Calculated properties

When LiZnGeTaN4 (I-4) (gap: HSE06, wavelength: 589, thickness: 500) is calculated with an independent-particle absorption spectrum (r²SCAN, shifted to HSE06's gap), the calculated energy of the absorption threshold above the fundamental gap is 0.22 eV, the index of refraction n for 589 nm light is 2.41 and the birefringence value (Δn) at λ = 589 nm is 0.135.
When Mn₂ZnAl₆Sb₆Te₃ (R3) (gap: HSE06, wavelength: 248, thickness: 500) is calculated with an independent-particle absorption spectrum (r²SCAN+rVV10, shifted to HSE06's gap), the calculated energy of the absorption threshold above the fundamental gap is 0.30 eV, the index of refraction n for 248 nm light is 2.47 and the birefringence value (Δn) at λ = 248 nm is 0.324.
We ran an independent-particle absorption spectrum (r²SCAN, shifted to HSE06's gap) on BaSr₆PbBe₄Ti₇O₂₆ (Cm) (gap: HSE06, wavelength: 589, thickness: 500) and found that its calculated energy of the absorption threshold above the fundamental gap is 0.66 eV, its index of refraction n for 589 nm light is 2.25 and its birefringence value (Δn) at λ = 589 nm is 0.040.
We ran an independent-particle absorption spectrum (r²SCAN, shifted to HSE06's gap) on TlYSiO4 (Pnma) and found that its calculated energy of the absorption threshold above the fundamental gap is 0.02 eV, its birefringence value (Δn) at λ = 589 nm is 0.022 and its index of refraction n for 589 nm light is 2.10.
When Zn₃SnGeTe₅ (R3m) is calculated with an independent-particle absorption spectrum (r²SCAN, shifted to HSE06's gap), the calculated energy of the absorption threshold above the fundamental gap is 0.15 eV, the birefringence value (Δn) at λ = 589 nm is 0.207 and the index of refraction n for 589 nm light is 4.78.
When Y₃Zr₉Pt₉Au₃Sb₁₆ (P1) is calculated with an independent-particle absorption spectrum (r²SCAN, shifted to HSE06's gap), the calculated energy of the absorption threshold above the fundamental gap is 0.33 eV, the birefringence value (Δn) at λ = 589 nm is 0.262 and the index of refraction n for 589 nm light is 5.23.
We ran an independent-particle absorption spectrum (r²SCAN, shifted to HSE06's gap) on Ga₈Ge₂As₈H₉Cl₈F (P3m1) and found that its calculated energy of the absorption threshold above the fundamental gap is 0.44 eV, its birefringence value (Δn) at λ = 589 nm is 0.740 and its index of refraction n for 589 nm light is 2.60.
When Cu₂ZnSiTe₃S (Cm) is calculated with an independent-particle absorption spectrum (r²SCAN, shifted to HSE06's gap), the calculated energy of the absorption threshold above the fundamental gap is 0.30 eV, the birefringence value (Δn) at λ = 589 nm is 0.496 and the index of refraction n for 589 nm light is 3.35.
We ran an independent-particle absorption spectrum (r²SCAN, shifted to G0W0's gap) on LiCa₅Mg₉P₉S (P3m1) (gap: G0W0, wavelength: 589, thickness: 500) and found that its calculated energy of the absorption threshold above the fundamental gap is 1.88 eV, its index of refraction n for 589 nm light is 2.62 and its birefringence value (Δn) at λ = 589 nm is 0.043.
When copper scandium oxide (CuScO₃) (Pnma) is calculated with r²SCAN+U, the calculated energy of the absorption threshold above the fundamental gap is 0.05 eV, the birefringence value (Δn) at λ = 589 nm is 0.338 and the index of refraction n for 589 nm light is 2.48.
When thallium zinc niobium oxide (Tl₄ZnNb₂O₈) (C2/m) is calculated with an independent-particle absorption spectrum (r²SCAN, shifted to HSE06's gap), the calculated energy of the absorption threshold above the fundamental gap is 0.33 eV, the birefringence value (Δn) at λ = 589 nm is 0.027 and the index of refraction n for 589 nm light is 2.21.
We ran an independent-particle absorption spectrum (r²SCAN, shifted to HSE06's gap) on Cs₃Ti₂S₂Br₇ (Cmcm) and found that its calculated energy of the absorption threshold above the fundamental gap is 0.24 eV, its birefringence value (Δn) at λ = 589 nm is 0.423 and its index of refraction n for 589 nm light is 2.30.
When dysprosium zinc titanium oxide (Dy₆ZnTiO₁₂) (Cm) (gap: HSE06, wavelength: 589, thickness: 500) is calculated with an independent-particle absorption spectrum (r²SCAN, shifted to HSE06's gap) (remark: 4f levels left out), the calculated energy of the absorption threshold above the fundamental gap is 0.18 eV, the index of refraction n for 589 nm light is 1.98 and the birefringence value (Δn) at λ = 589 nm is 0.035.
When Dy₉S₈F₁₁ (Imm2) is calculated with an independent-particle absorption spectrum (r²SCAN+rVV10, shifted to HSE06's gap) (remark: 4f levels left out), the calculated energy of the absorption threshold above the fundamental gap is 0.46 eV, the birefringence value (Δn) at λ = 589 nm is 0.230 and the index of refraction n for 589 nm light is 2.37.
When lutetium mercury sulfide (Lu₂HgS₄) (Fd-3m) (gap: HSE06, wavelength: 589, thickness: 500) is calculated with an independent-particle absorption spectrum (r²SCAN, shifted to HSE06's gap), the calculated energy of the absorption threshold above the fundamental gap is 0.03 eV, the index of refraction n for 589 nm light is 2.64 and the birefringence value (Δn) at λ = 589 nm is 0.000.
We ran an independent-particle absorption spectrum (r²SCAN, shifted to HSE06's gap) on mercury molybdenum oxide (Hg₂MoO₄) (Pc) and found that its calculated energy of the absorption threshold above the fundamental gap is 0.52 eV, its birefringence value (Δn) at λ = 589 nm is 0.543 and its index of refraction n for 589 nm light is 2.52.
We ran an independent-particle absorption spectrum (r²SCAN, shifted to G0W0's gap) on Ta₂O₃Cl₃ (P4/mmm) (gap: G0W0, wavelength: 589, thickness: 500) and found that its calculated energy of the absorption threshold above the fundamental gap is 0.10 eV, its index of refraction n for 589 nm light is 1.78 and its birefringence value (Δn) at λ = 589 nm is 0.022.
When LuNbO3 (P21) is calculated with an independent-particle absorption spectrum (r²SCAN, shifted to HSE06's gap), the calculated energy of the absorption threshold above the fundamental gap is 0.04 eV, the birefringence value (Δn) at λ = 589 nm is 1.185 and the index of refraction n for 589 nm light is 2.92.
When Mg13ZnSe14 (P3m1) (gap: G0W0, wavelength: 589, thickness: 500) is calculated with an independent-particle absorption spectrum (r²SCAN, shifted to G0W0's gap), the calculated energy of the absorption threshold above the fundamental gap is 1.04 eV, the index of refraction n for 589 nm light is 2.44 and the birefringence value (Δn) at λ = 589 nm is 0.054.
We ran DFT (r2SCAN) on lanthanum scandium niobium oxide (LaScNb₆O₁₂) (P-31m) (gap: own, wavelength: 1550, thickness: 500) and found that its calculated energy of the absorption threshold above the fundamental gap is 0.01 eV, its calculated Kane energy parameter of the lowest vertical band-to-band transition is 1.65 eV, its index of refraction n for 1550 nm light is 2.90 and its birefringence value (Δn) at λ = 1550 nm is 0.858.
We ran an independent-particle absorption spectrum (r²SCAN+rVV10, shifted to HSE06's gap) on Ga₅As₅H₅IBr₄ (Cm) and found that its calculated energy of the absorption threshold above the fundamental gap is 0.02 eV, its birefringence value (Δn) at λ = 589 nm is 0.529 and its index of refraction n for 589 nm light is 2.67.
When LiYVWO₆ (P4₂/n) is calculated with r²SCAN+U, the calculated energy of the absorption threshold above the fundamental gap is 0.17 eV, the birefringence value (Δn) at λ = 589 nm is 0.232 and the index of refraction n for 589 nm light is 2.66.
When francium hydride (FrH) (Pm-3m) is calculated with an independent-particle absorption spectrum (r²SCAN, shifted to HSE06's gap), the calculated energy of the absorption threshold above the fundamental gap is 0.05 eV, the birefringence value (Δn) at λ = 589 nm is 0.000 and the index of refraction n for 589 nm light is 1.95.
When ordered In₂Te₃.₅Se₁.₅ (Pm) (gap: HSE06, wavelength: 1310, thickness: 500) is calculated with an independent-particle absorption spectrum (r²SCAN+rVV10, shifted to HSE06's gap), the calculated energy of the absorption threshold above the fundamental gap is 0.21 eV, the index of refraction n for 1310 nm light is 3.49 and the birefringence value (Δn) at λ = 1310 nm is 0.767.